{"compound": "Zr6CP5", "space_group": "C2/m", "method": "DFT (PBEsol)", "mean distance from the P site to its 6 nearest neighbours [Å]": 2.629}